crystal & symmetry & case & method & remark & highest zone-center phonon [cm⁻¹] \\
\hline
Cs2TiSe3 & Cmcm & +2% biaxial strain in the (010) plane, other dimensions held & DFT (PBEsol) & without LO-TO splitting & 351 \\
As1 Ba2 Bi1 Li2 & P-6m2 & - & DFT (PBEsol) & without LO-TO splitting & 363 \\
Nb1 Ta1 V1 & Imma & strained +1.5% in shear between [100] and [001] & SevenNet-l3i5 (machine-learned potential) & without LO-TO splitting & 283 \\
ScPO4 & Cmmm & - & MACE-MPA-0 (machine-learned potential) & without LO-TO splitting & 826 \\